Calculated properties

1. CdSrGeSe4 in Ama2: r²SCAN magnetic moment per atom 0.0 μB per atom